Calculated properties

zinc-blende GeSi, Sc_{Ge}
functional: r²SCAN
net atomic charge of Sc from Bader analysis, defect charge state 0: 1.48 e
net atomic charge of Sc from Bader analysis, defect charge state -1: 1.56 e

H-covered AlN(0001)-2×2 with N adatoms, neutral Sc atom on Al's site, 1.00 nm² cell
functional: r2SCAN+rVV10
Bader charge of the Sc atom (in the top atomic layer (a covered site)): 1.87 e
Bader charge of the Sc atom (in the top atomic layer (a site that bears an adatom)): 1.94 e
Bader charge of the Sc atom (in the third atomic layer): 1.91 e
Bader charge of the Sc atom (in the fifth atomic layer): 1.88 e

hexagonal La2O3, Sc_{La}
functional: r²SCAN
remark: may be far off, from a poor partition
net atomic charge of Sc from Bader analysis, defect charge state +2: 2.05 e
net atomic charge of Sc from Bader analysis, defect charge state 0: 2.02 e
net atomic charge of Sc from Bader analysis, defect charge state -1: 2.01 e

B-Ta2O5, Sc_{Ta}
functional: r²SCAN
net atomic charge of Sc from Bader analysis, defect charge state 0: 2.13 e
net atomic charge of Sc from Bader analysis, defect charge state -1: 2.15 e
net atomic charge of Sc from Bader analysis, defect charge state -2: 2.14 e

GaN(10-10) surface without adsorbates, neutral Sc atom on Ga's site, 1.32 nm² slab cell
functional: r2SCAN+rVV10
Bader charge of the Sc atom (in the top atomic layer): 1.87 e
Bader charge of the Sc atom (in the second atomic layer): 1.89 e
Bader charge of the Sc atom (in the third atomic layer): 1.89 e
Bader charge of the Sc atom (in the fourth atomic layer): 1.90 e
Bader charge of the Sc atom (in the sixth atomic layer): 1.90 e

α-Si3N4 (P31c), Sc_{Si}, at the 6c position, 4 × N at ⟨d⟩ = 1.74 Å
functional: r²SCAN
remark: this charge state isn't settled; may be far off, from a poor partition
net atomic charge of Sc from Bader analysis, defect charge state -3: 1.91 e

diamond (C), Sc_{C}
functional: r²SCAN
net atomic charge of Sc from Bader analysis, defect charge state +2: 1.53 e
net atomic charge of Sc from Bader analysis, defect charge state +1: 1.48 e
net atomic charge of Sc from Bader analysis, defect charge state 0: 1.46 e
net atomic charge of Sc from Bader analysis, defect charge state -1: 1.44 e

ScF3(100) at its fivefold site, top Sc atom (originally bonded to 5 F) carrying 1 Me2amd (the surface has 1 F fewer; Me2amd = N,N'-dimethylacetamidinate), 1.62 nm² cell
functional: r2SCAN+rVV10
Sc Bader charge: 2.25 e
total net charge on the ligands (Bader): -0.54 e
displacement of the Sc atom away from the surface: 0.09 Å
length of the shortest bond between Sc and a surface atom: 2.03 Å
number of surface atoms still bonded to the Sc atom: 5